DFT results

interstitial Sn solute atom in hydrogenated amorphous silicon carbonitride SiCN:H (21% H), charge state +1, ground-state site in each structural model, averaged over models by r²SCAN (remark: the glass is a bond-switching model; the guest binds to a flaw of the glass in some cells; charge or spin leaves the guest in some cells) => Bader charge on the Sn atom 1.33 e, spin moment of the whole cell (N↑ − N↓) 1 Bohr magnetons
F/Si(100)-(2×1) (1 ML, one F per dimer atom), Sn atom (in C6H18N3Sn; bonded to 3 N, and to F of the surface) of reacted Sn(NMe2)4 (split into C6H18FN3Sn (with F from the slab, with no bond to the surface) and C2H6N (on Si)), adsorbed at an areal density of 0.85/nm² by r²SCAN on r²SCAN+rVV10 geometries (remark: other products may be lower) => ground-state QTAIM charge of Sn 2.18 e, q_Bader(Sn) with the core hole (hole charge included) 2.39 e, extra electrons in the adsorbate's Bader volumes with the core hole relative to the ground state (overestimate of charge transfer) 0.17
unpassivated germanium (100) in the p(2×2) tilted-dimer structure, Sn atom (in C6H18N3Sn; bonded to 3 N, and to Ge of the surface) of the adsorbed product of the step Sn(NMe2)4 → Sn(NMe2)3* + NMe2*, adsorbed at an areal density of 0.78/nm² by r²SCAN on r²SCAN+rVV10 geometries (remark: the product may have lower forms) => ground-state QTAIM charge of Sn 1.33 e
amorphous Ni₅₀Ta₅₀ with one Ta atom replaced by Sn, sample mean, one value per site by r²SCAN (remark: a learned potential made the glass) => Bader charge on the Sn atom -0.27 e, Bader region volume of the Sn atom 18.5 Å3, magnetic moment of Sn 0 Bohr magnetons, distance from Sn to its nearest neighbor 2.48 Å
zinc-blende GaAs in F-43m, Sn on Ga's site next to a vacancy of As, charge +2, atom: Sn with 3 As at 2.69 to 2.70 Å, part of the defect by r²SCAN => Sn Bader charge q (ground state) 0.49 e
hydroxylated w-ZnO(10-10), 3.0 OH_t + 3.0 OH_b + 3.0 H₂O per nm², Sn atom (in C6H18N3Sn; bonded to 3 N, and to 2 O of the surface) of the adsorbed product of the step O-H* + Sn(NMe2)4 → O-Sn(NMe2)3* + HNMe2, adsorbed at an areal density of 0.75/nm² by r²SCAN on r²SCAN+rVV10 geometries (remark: the product may have lower forms) => ground-state QTAIM charge of Sn 2.27 e, q_Bader(Sn) with the core hole (hole charge included) 2.50 e, extra electrons in the adsorbate's Bader volumes with the core hole relative to the ground state (overestimate of charge transfer) 0.26
excess Sn atom in non-crystalline Ru₇₀Ta₃₀, initially placed in the largest voids and relaxed, averaged over sites by r²SCAN (remark: a learned potential made the glass) => QB(Sn) at the TS of the lowest-Ea hop 0.23 e, Bader atomic volume of Sn at the saddle point of the lowest-barrier jump 16.5 Å3, local magnetic moment of Sn at the transition state of the lowest-barrier jump 0 Bohr magnetons, dNN(Sn) at the saddle point of the lowest-barrier hop 2.53 Å
H-terminated Si₀.₅Ge₀.₅(100)-(2×1) (one H per dimer atom), Sn atom (in C6H18N3Sn; bonded to 3 N, and to Si of the surface) of the adsorbed product of the step Si-H* + Sn(NMe2)4 → Si-Sn(NMe2)3* + HNMe2, adsorbed at an areal density of 0.82/nm² by r²SCAN on r²SCAN+rVV10 geometries (remark: one random arrangement of the alloy; the product may have lower forms) => ground-state QTAIM charge of Sn 1.61 e, q_Bader(Sn) with the core hole (hole charge included) 1.61 e, extra electrons in the adsorbate's Bader volumes with the core hole relative to the ground state (overestimate of charge transfer) 0.55